DFT results

formula; symmetry; system; method; remark; result
sinoite (Si₂N₂O); -; (Al_Si–B_Si) defect complex, charge +1, spin 3/2, about C1 symmetry, nucleus: O with 2 Si at 1.60 to 1.64 Å, 4.62 Å from the atom with the most spin; r²SCAN on HSE06 geometries; -; "¹⁷O nuclear quadrupole coupling e²Qq/h -4.68 MHz; atomic spin population (Voronoi partitioning) 0.032 electrons"
alpha-Al₂O₃; R-3c; (Ga_Al–Ga_Al) defect complex, charge -1, spin 1/2, about C1 symmetry, nucleus: O with 2 Al at 1.79 to 1.86 Å and 2 Ga at 1.99 to 2.00 Å, 2.0 Å from the atom with the most spin; r²SCAN on HSE06 geometries; "this charge is never the stable one; the sign means little, as η is near 1"; ¹⁷O nuclear quadrupole coupling e²Qq/h -1.82 MHz
m-ZrO₂; -; (Hf_Zr–Si_Zr) defect complex, charge -1, spin 1/2, about C1 symmetry, nucleus: O with 3 Zr at 2.08 to 2.18 Å, 2.69 Å from the atom with the most spin; r²SCAN on HSE06 geometries; -; "¹⁷O nuclear quadrupole coupling e²Qq/h 0.81 MHz; atomic spin population (Voronoi partitioning) 0.036 electrons"
HfZrO4; Pc; Co on Hf's site, polar orthorhombic phase, Hf and Zr in alternate (001) planes, charge -2, spin 3/2, about C1 symmetry, nucleus: O with 1 Hf at 2.09 Å, 2 Zr at 2.11 to 2.19 Å and 1 Co at 2.26 Å, 2.26 Å from the atom with the most spin; HSE06; the sign means little, as η is near 1; "¹⁷O nuclear quadrupole coupling e²Qq/h 1.02 MHz; η 0.94"
α-quartz SiO₂; -; (B_Si–Liᵢ) defect complex, charge +1, spin 1/2, about C1 symmetry, nucleus: O with 1 Si at 1.67 Å and 1 Li at 1.90 Å, with the most spin; r²SCAN on HSE06 geometries; -; "¹⁷O nuclear quadrupole coupling e²Qq/h -14.4 MHz; atomic spin population (Voronoi partitioning) 0.844 electrons"
periclase (MgO); -; (B_Mg–Sc_Mg) defect complex, charge -1, spin 1/2, about Cs symmetry, nucleus: O with 5 Mg at 1.98 to 2.06 Å, 3.23 Å from the atom with the most spin; r²SCAN on HSE06 geometries; -; "¹⁷O nuclear quadrupole coupling e²Qq/h 1.50 MHz; atomic spin population (Voronoi partitioning) 0.020 electrons"
orthorhombic HfO₂; Pca2₁; Mg_Hf center, charge -1, spin 1/2, about C1 symmetry, nucleus: O with 3 Hf at 2.02 to 2.21 Å, 2.6 Å from the atom with the most spin; r²SCAN on HSE06 geometries; "this charge is never the stable one; the electron may be partly the host's own"; "¹⁷O nuclear quadrupole coupling e²Qq/h 1.88 MHz; atomic spin population (Voronoi partitioning) 0.085 electrons"
wurtzite ZnO; -; Ru_Zn center, charge 0, spin 2, about Cs symmetry, nucleus: O with 4 Zn at 1.98 to 1.99 Å, 3.11 Å from the atom with the most spin; r²SCAN on HSE06 geometries; -; "¹⁷O nuclear quadrupole coupling e²Qq/h -0.23 MHz; atomic spin population (Voronoi partitioning) 0.022 electrons"
InGaZnO4; P2/m; Zn on Ga's site next to a vacancy of O, Ga and Zn ordered in rows, charge 0, spin 1/2, on the O site with 2 Ga and 2 Zn at a mean 1.99 Å, about Cs symmetry, nucleus: O with 2 Ga at 1.87 to 1.95 Å and 2 Zn at 2.05 to 2.21 Å, 2.21 Å from the atom with the most spin, mean of 2 alike; DD-PBE0 on HSE06 geometries; "this charge is never the stable one; the sign means little, as η is near 1"; ¹⁷O nuclear quadrupole coupling e²Qq/h 3.32 MHz
rutile TiO₂; P4₂/mnm; Co_Ti center, charge -2, spin 3/2, about D2h symmetry, nucleus: O with 2 Ti at 1.86 to 1.87 Å and 1 Co at 2.08 Å, 2.08 Å from the atom with the most spin, mean of 4 alike; r²SCAN on HSE06 geometries; -; "¹⁷O nuclear quadrupole coupling e²Qq/h 1.28 MHz; atomic spin population (Voronoi partitioning) 0.043 electrons"
HfSiO4; I41/amd; F on O's site next to Y on Hf's site, charge +1, spin 1/2, about Cs symmetry, nucleus: O with 1 Si at 1.60 Å and 2 Hf at 2.14 to 2.30 Å, 2.66 Å from the atom with the most spin, mean of 2 alike; HSE06; the sign means little, as η is near 1; "¹⁷O nuclear quadrupole coupling e²Qq/h -2.51 MHz; η 0.92"
C-type Y₂O₃; -; (Zr_Y–Va_Y) defect complex, charge -1, spin 1/2, on the Y site with 6 O at a mean 2.28 Å and the Y site with 6 O at a mean 2.28 Å, about C1 symmetry, nucleus: O with 3 Y at 2.15 to 2.20 Å, 3.19 Å from the atom with the most spin; r²SCAN on HSE06 geometries; this charge is never the stable one; "¹⁷O nuclear quadrupole coupling e²Qq/h -1.87 MHz; atomic spin population (Voronoi partitioning) 0.044 electrons"